Calculated properties

Compound, Space group, Theory, Result
Zr6CoNi intermetallic, No. 139, r2SCAN, Zr 4d partial density of states at the Fermi level per eV per Zr atom 0.64; Co 3d partial density of states at the Fermi level per eV per Co atom 0.25; Ni 3d partial density of states at the Fermi level per eV per Ni atom 0.35
YAg2Sn2 intermetallic, No. 129, r2SCAN, Y 4d partial density of states at the Fermi level per eV per Y atom 0.50; Ag 4d partial density of states at the Fermi level per eV per Ag atom 0.059; Sn 5s partial density of states at the Fermi level per eV per Sn atom 0.064; Sn 5p partial density of states at the Fermi level per eV per Sn atom 0.33
VNiRuRh intermetallic, No. 47, r2SCAN, V 3d partial density of states at the Fermi level per eV per V atom 0.42; Ni 3d partial density of states at the Fermi level per eV per Ni atom 0.54; Ru 4d partial density of states at the Fermi level per eV per Ru atom 0.79; Rh 4d partial density of states at the Fermi level per eV per Rh atom 0.63
MgZr3Ti2 intermetallic, No. 123, r2SCAN, Zr 4d partial density of states at the Fermi level per eV per Zr atom 0.92; Ti 3d partial density of states at the Fermi level per eV per Ti atom 1.01
Sr2PdZn3, Pmm2, r2SCAN, Sr 4d partial density of states at the Fermi level per eV per Sr atom 0.70; Pd 4d partial density of states at the Fermi level per eV per Pd atom 0.13; Zn 3d partial density of states at the Fermi level per eV per Zn atom 0.006
NbMn2Ni9 intermetallic, No. 123, r2SCAN, Nb 4d partial density of states at the Fermi level per eV per Nb atom 0.53; Mn 3d partial density of states at the Fermi level per eV per Mn atom 0.18; Ni 3d partial density of states at the Fermi level per eV per Ni atom 0.50
Sc2Rh3Al9 intermetallic, No. 15, r2SCAN, Sc 3d partial density of states at the Fermi level per eV per Sc atom 0.73; Rh 4d partial density of states at the Fermi level per eV per Rh atom 0.26; Al 3p partial density of states at the Fermi level per eV per Al atom 0.22
Y2PdCu3 intermetallic, No. 69, r2SCAN, Y 4d partial density of states at the Fermi level per eV per Y atom 1.05; Pd 4d partial density of states at the Fermi level per eV per Pd atom 0.15; Cu 3d partial density of states at the Fermi level per eV per Cu atom 0.090
ytterbium hafnium hydride YbHf2H7, No. 107, r2SCAN, Yb 5d partial density of states at the Fermi level per eV per Yb atom 0.058; Yb 4f partial density of states at the Fermi level per eV per Yb atom 0.14; Hf 5d partial density of states at the Fermi level per eV per Hf atom 0.22; H 1s partial density of states at the Fermi level per eV per H atom 0.002
PdSn6Bi2 intermetallic, No. 189, r²SCAN+rVV10, Pd 4d partial density of states at the Fermi level per eV per Pd atom 0.18; Sn 5s partial density of states at the Fermi level per eV per Sn atom 0.085; Sn 5p partial density of states at the Fermi level per eV per Sn atom 0.30; Bi 6s partial density of states at the Fermi level per eV per Bi atom 0.057; Bi 6p partial density of states at the Fermi level per eV per Bi atom 0.45
strontium tin silicide Sr5SnSi2, No. 140, r2SCAN, Sr 4d partial density of states at the Fermi level per eV per Sr atom 0.11; Sn 5s partial density of states at the Fermi level per eV per Sn atom 0.002; Sn 5p partial density of states at the Fermi level per eV per Sn atom 0.044; Si 3p partial density of states at the Fermi level per eV per Si atom 0.24
Ca3CuGa3Sn2 intermetallic, No. 189, r2SCAN, Ca 3d partial density of states at the Fermi level per eV per Ca atom 0.18; Cu 3d partial density of states at the Fermi level per eV per Cu atom 0.068; Ga 4s partial density of states at the Fermi level per eV per Ga atom 0.066; Ga 4p partial density of states at the Fermi level per eV per Ga atom 0.20; Sn 5s partial density of states at the Fermi level per eV per Sn atom 0.020; Sn 5p partial density of states at the Fermi level per eV per Sn atom 0.25
Sc7As2Te2, No. 44, r2SCAN, Sc 3d partial density of states at the Fermi level per eV per Sc atom 0.67; As 4s partial density of states at the Fermi level per eV per As atom 0.007; As 4p partial density of states at the Fermi level per eV per As atom 0.039; Te 5s partial density of states at the Fermi level per eV per Te atom 0.003; Te 5p partial density of states at the Fermi level per eV per Te atom 0.035
Sr6Mg7, R-3m, r2SCAN, Sr 4d partial density of states at the Fermi level per eV per Sr atom 1.08
Zr3Cu4Zn4 intermetallic, No. 71, r2SCAN, Zr 4d partial density of states at the Fermi level per eV per Zr atom 1.21; Cu 3d partial density of states at the Fermi level per eV per Cu atom 0.12; Zn 3d partial density of states at the Fermi level per eV per Zn atom 0.013
Ag5Au2Bi intermetallic, No. 71, r2SCAN, Ag 4d partial density of states at the Fermi level per eV per Ag atom 0.037; Au 5d partial density of states at the Fermi level per eV per Au atom 0.071; Bi 6s partial density of states at the Fermi level per eV per Bi atom 0.041; Bi 6p partial density of states at the Fermi level per eV per Bi atom 0.50